Simulation summary

Calculations on TaNaN2 (R-3m, No. 166) with DFT-PBEsol yield an atomic volume of 11.8 A^3/atom.